Calculated properties

PBEsol predicts that KLaC2O6 in Pmn21 has a ΔE$_f$ of -2.24 eV per atom.

PBE predicts that Ta$_2$V$_2$C$_3$N in #42 has a ΔE$_f$ of -0.37 eV per atom.

PBE gives ordered Mg$_{0.5}$Zn$_{0.5}$SiN$_2$ in #4 a ΔE$_f$ of -0.95 eV per atom.

MACE-MPA-0+D3(BJ) (machine-learned potential) gives HfZr$_2$TiSO$_7$ in #5 a ΔE$_f$ of -3.13 eV per atom.

PBE+D3(BJ) gives BaSi$_2$ (barium silicide) in #191 (remark: doubtful: it includes the strain energy of another functional's geometry) a ΔE$_f$ of -0.33 eV per atom. Experiment gives BaSi2 (Pnma) a formation enthalpy of -36.6 kcal/mol (298 K).

PBEsol predicts that Pd2As3P in P1 has a ΔE$_f$ of -0.27 eV per atom.

r2SCAN predicts that Fe$_5$Pt$_3$Ni$_4$ in #6 (remark: doubtful: it includes the strain energy of another functional's geometry) has a ΔE$_f$ of -0.19 eV per atom.

MACE-MPA-0 (machine-learned potential) gives InGaBN$_3$ in #176 (remark: doubtful: it includes the strain energy of another functional's geometry) a ΔE$_f$ of -0.19 eV per atom.